At the PET-MAD-S 1.6 (machine-learned potential) level, Rb2SeCl6 [Fm-3m] shows a speed of sound (longitudinal, polycrystalline) of 2.915 km s⁻¹, a transverse sound velocity v_t of the polycrystalline aggregate of 1.653 km s⁻¹ and a Debye temperature (elastic) of 179.2 K.